Computed values

formula, system, method, remark, log10 of the ratio of the uptake rate on Ru(0001) to that on Si3N4 at 150 °C, log10 of the ratio of the uptake rate on Ru(0001) to that on Si3N4 at 250 °C, log10 of the ratio of the uptake rate on Ru(0001) to that on Si3N4 at 350 °C
pristine Ru(0001) compared with an amorphous Si3N4 surface carrying 4.3 NH2 and 4.3 NH groups per nm², "initial uptake of bis(hexafluoroacetylacetonato)copper with no inhibitor, partial pressure of the precursor: 10 Pa", transition-state theory on optB88-vdW//r²SCAN+rVV10 (no better than guessing on published processes), "r2SCAN+rVV10 missed its lab check on sticking probabilities; first steps on ideal surfaces, not a film's selectivity; one patch of a glass that a learned potential made; the slab has a lower form; this approach missed its lab check on selectivity; uptake on Ru(0001) may be too high; uptake on Si3N4 may be too low", 0.0, 1.0, 1.6